DFT results

- hexagonal Bi2ZnSr6(10-10) surface (No. 189), 22.9 Å film: r²SCAN (remark: doubtful) electronic density of states near the Fermi level (within about 0.2 eV) 0.468 states/eV per atom
- orthorhombic Pd3Co3Fe (No. 44): HSE06 net spin moment 1.46 μ_B/atom
- monoclinic Zn3Fe3Sc6B2C (No. 12): PBEsol electronic density of states near the Fermi level (within about 0.4 eV) 0.656 states/eV per atom, largest atomic spin magnetic moment 0.214 Bohr magnetons
- hexagonal Ga2Ti6As(10-10) surface (No. 189), 6.0 Å film: r²SCAN average nearest-neighbor distance ⟨d_NN⟩ 2.615 Å, slab thickness between the outermost nuclei 4.462 Å, shortest interatomic distance 2.555 Å
- rhombohedral GaNiO3(110) surface (No. 148), 8.0 Å film: PBEsol ionisation energy 6.84 eV
- Ti2W3C2N3 (P3m1), F substituting for C (next to 6 W), 1 in 8: r²SCAN+rVV10 (remark: doubtful: it includes the strain energy of another functional's geometry) substitutional energy 2.79 eV
- Ca2YAu3 (Cmmm), neutral Ca vacancy, 24-atom cell, from the pure elements: PET-MAD-S 1.6 (machine-learned potential) ΔE_f 1.44 eV
- orthorhombic ZnMgSe2(010) surface (No. 26), 21.3 Å film: WC ionisation energy 5.87 eV
- tetragonal Be2SeTe (No. 122), S substituting for Se, 1 in 16: r²SCAN a-axis lattice constant 5.404 Å, c 10.79 Å, mean distance between the dopant and its 4 nearest neighbours 2.162 Å, atomic volume change ΔΩ/Ω_0 -0.515 %
- RuNbO4 (P-421m), (100) surface, 9.6 Å film: SG4 surface energy γ 1.43 J m⁻²
- orthorhombic Pd3Cu2O8 (No. 44): r²SCAN (remark: doubtful: the cells may differ in a second way, such as a distortion that only some of them made, so their differences needn't come from the stated change) shear modulus (VRH average) 48.89 GPa, E_VRH 128.9 GPa
- orthorhombic Si2CSn(100) surface (No. 42), 12.8 Å film: HSE06 ionisation energy 5.11 eV
- Mg2Rh (Cmcm), (010) surface, 13.6 Å film: HISS (remark: doubtful: it includes the strain energy of another functional's geometry) surface energy γ 1.27 J m⁻²
- TiIrRhGa (I-4m2), Cr substituting for Ti, 1 in 8: PBEsol electronic density of states near the Fermi level (within about 0.4 eV) 0.330 states/eV per atom, spin polarization ratio near the Fermi energy 12.14 %, total spin magnetic moment of the cell 2.488 Bohr magnetons, largest atomic spin magnetic moment 2.417 Bohr magnetons
- Y3AlC3 (Pmma): r²SCAN a-axis lattice constant 7.050 Å, cell length b 3.582 Å, c 9.970 Å
- triclinic Sn7GaAg2Au2 (No. 1), far pair: rev-vdW-DF2 electronic density of states near the Fermi level (within about 0.4 eV) 0.430 states/eV per atom
- tetragonal GaIr2Mg2 (No. 127), neutral Ga vacancy, 40-atom cell, from the pure elements: SCAN (remark: doubtful: it includes the strain energy of another functional's geometry) ΔE_f 4.38 eV
- post-perovskite MgGeO3 (No. 63), Nb substituting for Mg, 1 in 6: mBJ (remark: doubtful: the moment doesn't fit the electron count, so bands are partly filled on this k-mesh) total spin magnetic moment of the cell 2.028 Bohr magnetons, largest atomic spin magnetic moment 1.845 Bohr magnetons
- monoclinic Sn3Y4Si5 (No. 5): PET-OMAD-S (machine-learned potential) shear modulus (VRH average) 16.47 GPa, E_VRH 45.79 GPa, max. Γ phonon freq. (computed cell) 411.1 cm-1, Voigt-Reuss-Hill Poisson ratio ν_VRH 0.390, longitudinal acoustic velocity (polycrystalline average) 4.161 km s⁻¹, v_t (polycrystal) 1.767 km s⁻¹
- Ca3Zn2Si4 (C2/m), (010) surface, 4.1 Å film: HSE06 (remark: doubtful: the k-mesh, or the interpolation on it, may be too coarse) electron work function 3.76 eV
- monoclinic C2BiO3 (No. 12), neutral C vacancy, 36-atom cell: r²SCAN+D3(BJ) maximum host-atom displacement 0.969 Å
- alpha-UNa2O4: HISS+SOC calculated band gap 4.53 eV
- rhombohedral Ga2Pd4ScMg (No. 166), neutral Sc on the Pd site (next to 4 Ga, 3 Mg and 1 Sc), 32-atom cell, from the pure elements: rev-vdW-DF2 (remark: doubtful: it includes the strain energy of another functional's geometry) ΔE_f 1.03 eV
- monoclinic BiAg5Te6 (No. 12), neutral Ag on the Te site (site 2 of 2), 36-atom cell: HSE06 electronic density of states near the Fermi level (within about 0.4 eV) 0.415 states/eV per atom
- tetragonal Cu3Au2 (No. 83), Ni substituting for Au, 1 in 12: PBEsol electronic density of states near the Fermi level (within about 0.4 eV) 0.294 states/eV per atom
- monoclinic TiZrSe4 (No. 10), Rh substituting for Zr, 1 in 4: r²SCAN electronic density of states near the Fermi level (within about 0.4 eV) 0.246 states/eV per atom
- CsHSe, film, in (100) orientation,, about 10 Å thick (on the ordered crystal's own axes): PBEsol ionisation energy 4.12 eV
- orthorhombic ZrSb(010) surface (No. 63), 5.2 Å film: LDA electronic density of states near the Fermi level (within about 0.2 eV) 0.919 states/eV per atom
- Sr2ZnPBi (Cmc21): PBEsol E_f -0.82 eV/atom
- monoclinic K2RbCsCl4 (No. 10), neutral K vacancy (site 2 of 2), 32-atom cell: r²SCAN+D3(BJ)-ATM total spin magnetic moment of the cell 1 Bohr magnetons, largest atomic spin magnetic moment 0.146 Bohr magnetons
- monoclinic Co4Fe5Ge(100) surface (No. 12), 11.5 Å film: r²SCAN surface energy γ 3.08 J m⁻²
- rhombohedral Pd3IrAs8 (No. 148): r²SCAN a-axis lattice constant 8.472 Å, c 10.48 Å, mass density 8.490 g/cm3, average nearest-neighbor distance ⟨d_NN⟩ 2.443 Å, shortest interatomic distance 2.415 Å